First-principles data

Task: estimate the RPBE result for Ar at the Σ3 (111)[1-10] symmetric tilt grain boundary in fcc Cu (one solute atom per 0.66 nm²) (remark: only its sign in r2SCAN was checked against measurements).
Answer: solute-induced change in the work of separation per solute atom in the Rice-Wang model, solute staying where cleavage leaves it (negative = embrittling) -5.08 eV

Q: What does PBEsol give for chlorine at the coincidence-lattice interface of iridium (111) with the nitrogen-terminated (0001) face of WC-type TaN (one solute atom per 1.02 nm², matched at 16:13 surface cells, rotated by 13.9°, TaN strained by 2.7% and 2.7%) (remark: the same calculation in r2SCAN missed its lab check; an idealized interface, with no sites tried inside the TaN; the fracture surfaces are metastable)?
A: The Rice-Wang change in work of separation per solute atom, solute on the TaN fracture surface (negative if embrittling) is -4.04 eV.

Task: estimate the PBEsol result for Li segregated at the Σ9 (114)[1-10] symmetric tilt grain boundary in bcc Mo (one solute atom per 0.84 nm²) (remark: only its sign in r2SCAN was checked against measurements).
Answer: Δ(2γ_int) per solute atom in the Rice-Wang model, solute at its most stable site on either fracture surface (negative = embrittling) -1.63 eV

Task: estimate the RPBE result for Mn at the coincidence interface of Ru(0001) with N-terminated wurtzite AlN(000-1) (one solute atom per 0.76 nm², matched at 4:3 surface cells, rotated by 30°, AlN strained by 0.5% and 0.5%) (remark: the same calculation in r2SCAN missed its lab check; an idealized interface, with no sites tried inside the AlN).
Answer: Rice-Wang change in work of separation per solute atom, solute on the Ru fracture surface (negative if embrittling) 0.11 eV

Q: What does PBEsol give for W substituting for Ir at the coincidence interface of IrAl(110) with O-terminated α-quartz SiO2(0001) (one solute atom per 1.27 nm², matched at 10:6 surface cells, rotated by 0°, SiO2 strained by 1.4% and -0.6%) (remark: the same calculation in r2SCAN missed its lab check; an idealized interface, with no sites tried inside the SiO2; the partner has distorted; the conductor would break within itself first; the fracture surfaces are metastable; the bare oxygen-rich face may have a lower form)?
A: The Rice-Wang change in work of separation per solute atom, solute on the IrAl fracture surface (negative if embrittling) is 1.03 eV.

Q: What does RPBE give for O_N at the Σ5 (310)[001] symmetrical tilt grain boundary in B1 TiN (one solute atom per 0.57 nm²) (remark: not checked against measurements)?
A: The Δ(2γ_int) per solute atom in the Rice-Wang model, solute at its most stable site on either fracture surface (negative = embrittling) is -0.15 eV.

Task: estimate the PBEsol result for interfacial Hf in the Mo(110)/N-TiN(111) coincidence interface (N-terminated TiN) (one solute atom per 0.98 nm², matched at 14:13 surface cells, rotated by 0.8°, TiN strained by 0.2% and -2.7%) (remark: the same calculation in r2SCAN missed its lab check; an idealized interface, with no sites tried inside the TiN; the fracture surfaces are metastable).
Answer: Rice-Wang change in work of separation per solute atom, solute on the Mo fracture surface (negative if embrittling) 0.26 eV

Q: What does r²SCAN give for Sn at the Σ9 symmetric tilt grain boundary with [1-10] tilt axis and (221) habit plane in fcc Rh (one solute atom per 0.87 nm²) (remark: only its sign was checked against measurements; the host has moments that may be an artifact)?
A: The solute-induced change in the work of separation per solute atom in the Rice-Wang model, solute staying where cleavage leaves it (negative = embrittling) is -0.95 eV and the change in work of separation per area, solute retained at the site exposed by cleavage is -0.18 J/m².

Q: What does RPBE give for Al-site Ag at the [1-10] symmetric tilt Σ3 (112) grain boundary in CsCl-type RhAl (one solute atom per 0.87 nm²) (remark: not checked against measurements)?
A: The Δ(2γ_int) per solute atom in the Rice-Wang model, solute at its most stable site on either fracture surface (negative = embrittling) is -0.46 eV.

Task: estimate the r²SCAN result for Ti occupying Al sites at the coincidence-lattice interface of Al3Sc(111) against N-terminated TiN(111) (one solute atom per 0.87 nm², matched at 1:4 surface cells, rotated by 0°, TiN strained by -3.4% and -3.4%) (remark: this method missed its lab check; an idealized interface, with no sites tried inside the TiN; the conductor would break within itself first).
Answer: Rice-Wang change in work of separation per solute atom, solute on the TiN fracture surface (negative if embrittling) -2.31 eV and change in work of separation per unit area, solute on the TiN fracture surface -0.43 J/m²

Q: What does RPBE give for Si substituting for Al at the coincidence interface of RuAl(110) with Ti(0001) (one solute atom per 1.26 nm², matched at 10:18 surface cells, rotated by 5.3°, Ti strained by -2.2% and -4.2%) (remark: the same calculation in r2SCAN missed its lab check; an idealized interface, with no sites tried inside the Ti; a lower structure may exist; a lower, rearranged form isn't counted; the conductor would break within itself first)?
A: The Rice-Wang change in work of separation per solute atom, solute on the Ti fracture surface (negative if embrittling) is 3.03 eV.

Task: estimate the RPBE result for Zn at the coincidence interface of Ir(111) with Ti-terminated TiN(111) (one solute atom per 1.02 nm², matched at 16:13 surface cells, rotated by 13.9°, TiN strained by 0.8% and 0.8%) (remark: the same calculation in r2SCAN missed its lab check; an idealized interface, with no sites tried inside the TiN; the conductor would break within itself first).
Answer: Rice-Wang change in work of separation per solute atom, solute on the TiN fracture surface (negative if embrittling) -0.18 eV

Q: What does rev-vdW-DF2 give for Ag substituting for Al at the coincidence interface of Al-terminated θ-CuAl2(001) with two sheets of graphene (one solute atom per 1.08 nm², matched at 3:20 surface cells, rotated by 15°, graphene strained by 3.5% and -0.4%) (remark: the same calculation in r2SCAN missed its lab check; an idealized interface, with no sites tried inside the graphene)?
A: The Rice-Wang change in work of separation per solute atom, solute on the CuAl2 fracture surface (negative if embrittling) is -0.02 eV.

Task: estimate the RPBE result for S at the hcp Ru (21-31) twin grain boundary (one solute atom per 0.93 nm²) (remark: only its sign in r2SCAN was checked against measurements).
Answer: Δ(2γ_int) per solute atom in the Rice-Wang model, solute at its most stable site on either fracture surface (negative = embrittling) -2.60 eV

Q: What does PBEsol give for interstitial boron at the Σ3 (111)[1-10] symmetric tilt GB in NiAl (CsCl structure type) (one solute atom per 0.57 nm²) (remark: not checked against measurements; the fracture surfaces are metastable)?
A: The solute-induced change in the work of separation per solute atom in the Rice-Wang model, solute staying where cleavage leaves it (negative = embrittling) is -1.08 eV.

Q: What does RPBE give for Mo at the coincidence interface of Cu(111) with Ti-terminated TiN(111) (one solute atom per 0.66 nm², matched at 4:3 surface cells, rotated by 30°, TiN strained by -2.4% and -2.4%) (remark: the same calculation in r2SCAN missed its lab check; an idealized interface, with no sites tried inside the TiN; the conductor would break within itself first)?
A: The Rice-Wang change in work of separation per solute atom, solute on the Cu fracture surface (negative if embrittling) is 0.94 eV.

Task: estimate the RPBE result for Co on the Al site at the coincidence interface between NiAl(110) and Si-terminated 3C-SiC(111) (one solute atom per 1.16 nm², matched at 10:14 surface cells, rotated by 10.9°, SiC strained by 1.4% and -0.6%) (remark: the same calculation in r2SCAN missed its lab check; an idealized interface, with no sites tried inside the SiC; includes a transfer of charge that parted faces wouldn't have).
Answer: Rice-Wang change in work of separation per solute atom, solute on the SiC fracture surface (negative if embrittling) 1.16 eV

Q: What does r²SCAN give for Ni substituting for Si at the coincidence interface of tetragonal MoSi2(110) with Ti-terminated TiN(111) (one solute atom per 0.71 nm², matched at 4:9 surface cells, rotated by 0.1°, TiN strained by 0.9% and 0.6%) (remark: this method missed its lab check; an idealized interface, with no sites tried inside the TiN; the conductor would break within itself first)?
A: The Rice-Wang change in work of separation per solute atom, solute on the MoSi2 fracture surface (negative if embrittling) is -0.63 eV and the change in work of separation per unit area, solute on the MoSi2 fracture surface is -0.14 J/m².

Task: estimate the PBEsol result for Ru substituting for W at the (103)[010] symmetric tilt grain boundary in C11b WSi2 (one solute atom per 1.00 nm²) (remark: not checked against measurements).
Answer: Δ(2γ_int) per solute atom in the Rice-Wang model, solute at its most stable site on either fracture surface (negative = embrittling) -1.48 eV

Task: estimate the RPBE result for interfacial Zr in the Ru(0001)/N-TiN(111) coincidence interface (N-terminated TiN) (one solute atom per 1.01 nm², matched at 16:13 surface cells, rotated by 13.9°, TiN strained by 0.3% and 0.3%) (remark: the same calculation in r2SCAN missed its lab check; an idealized interface, with no sites tried inside the TiN).
Answer: Rice-Wang change in work of separation per solute atom, solute on the Ru fracture surface (negative if embrittling) 1.29 eV

Task: estimate the RPBE result for palladium at the coincidence-lattice interface of molybdenum (110) with the oxygen-terminated (0001) face of α-quartz SiO2 (one solute atom per 1.19 nm², matched at 17:6 surface cells, rotated by 4.7°, SiO2 strained by -0.9% and -4.3%) (remark: the same calculation in r2SCAN missed its lab check; an idealized interface, with no sites tried inside the SiO2; the partner has distorted; the conductor would break within itself first; the fracture surfaces are metastable; the bare oxygen-rich face may have a lower form).
Answer: Rice-Wang change in work of separation per solute atom, solute on the Mo fracture surface (negative if embrittling) -1.18 eV

Q: What does PBEsol give for interstitial F at the metastable form of the coincidence interface of tetragonal MoSi2(110) with O-terminated α-quartz SiO2(0001) (one solute atom per 1.59 nm², matched at 9:7 surface cells, rotated by 19°, SiO2 strained by 4.4% and 4%) (remark: the same calculation in r2SCAN missed its lab check; an idealized interface, with no sites tried inside the SiO2; the partner has distorted; the clean interface may be only metastable; the conductor would break within itself first; the fracture surfaces are metastable; the bare oxygen-rich face may have a lower form)?
A: The Rice-Wang change in work of separation per solute atom, solute on the MoSi2 fracture surface (negative if embrittling) is -0.34 eV.

Q: What does PBEsol give for Bi at the coincidence interface of Cu(111) with Si-terminated 3C-SiC(111) (one solute atom per 0.72 nm², matched at 13:9 surface cells, rotated by 13.9°, SiC strained by -1.4% and -1.4%) (remark: the same calculation in r2SCAN missed its lab check; an idealized interface, with no sites tried inside the SiC; the conductor would break within itself first; includes a transfer of charge that parted faces wouldn't have)?
A: The Rice-Wang change in work of separation per solute atom, solute on the SiC fracture surface (negative if embrittling) is -3.66 eV.